First-principles data

[r²SCAN] Tl2Np2O7 (C2/m): E(VB) − E(VB−1) in the spin channel of the valence-band maximum = 0.29 eV
[r²SCAN] Ba3CdTc2O9 (P-3m1): E(VB) − E(VB−1) in the spin channel of the valence-band maximum = 0.00 eV
[r²SCAN] Y3OsO7 (C222_1): E(VB) − E(VB−1) in the spin channel of the valence-band maximum = 0.08 eV
[r2SCAN+rVV10] FrRuS2 (Immm): E(VB) − E(VB−1) in the spin channel of the valence-band maximum = 0.03 eV
[r2SCAN+U+rVV10] NaLiFeCl5 (C2/c): E(VB) − E(VB−1) in the spin channel of the valence-band maximum = 0.00 eV
[r2SCAN+U+rVV10] CsMnIn2Cl5 (I4/mcm): E(VB) − E(VB−1) in the spin channel of the valence-band maximum = 0.00 eV
[r²SCAN] Sr2Pb2ErCu3O8 (P4/mmm): E(VB) − E(VB−1) in the spin channel of the valence-band maximum = 0.00 eV
[r2SCAN+U+rVV10] CoTiI6 (C2/m): E(VB) − E(VB−1) in the spin channel of the valence-band maximum = 0.14 eV